* monoclinic CdSbS$_{2}$Br (space group No. 12), substitutional selenium on the bromine site, 16.7% Se doping: DFT-PBEsol (remark: doubtful: the moment doesn't fit the electron count, so bands are partly filled on this k-mesh) calculated maximum gap around the Fermi energy 1.568 eV, calculated ε(lowest unoccupied) − ε(highest occupied) 0.000 eV
* orthorhombic ordered Hf$_{0.75}$Zr$_{0.25}$O$_{2}$ (space group No. 38), neutral interstitial zirconium, supercell of 24 atoms: DFT-r2SCAN calculated maximum gap around the Fermi energy 2.451 eV, calculated ε(lowest unoccupied) − ε(highest occupied) 1.094 eV
* monoclinic Ga$_{4}$ScAlN$_{6}$ (space group No. 8): HSE06+D3(BJ)-ATM calculated maximum gap around the Fermi energy 3.639 eV, calculated ε(lowest unoccupied) − ε(highest occupied) 3.639 eV
* orthorhombic InGaPAs (space group No. 21), at a (110) biaxial strain of -2.4%, indices referred to the ordered structure's axes: HSE06@PBE calculated maximum gap around the Fermi energy 0.942 eV, calculated ε(lowest unoccupied) − ε(highest occupied) 0.942 eV